DFT results

Compound  System  Functional  Remark  Result
S_Ir in IrAl(110) (Al/Ir-terminated, site depth 2.3 Å)  S displaced from the lattice site after relaxation  rev-vdW-DF2  metastable, as the impurity lies over 1 eV lower away from the site  Δz of S from the topmost clean-surface atoms (positive outward) -1.52 Å; deviation of the sulfur atom from the regular lattice position 1.00 Å; S–Al NN distance 2.39 Å; S–Ir NN distance 2.48 Å; q$_{Bader}$(S) -0.99 e; largest atomic displacement in the host lattice 0.61 Å
subsurface interstitial S under the Al-terminated θ-CuAl2(001) surface  1.4 S atoms/nm², most stable site 2.15 to 5 Å deep  rev-vdW-DF2  -  Δz of S from the topmost clean-surface atoms (positive outward) -3.44 Å; S–Al NN distance 2.27 Å; q$_{Bader}$(S) -1.78 e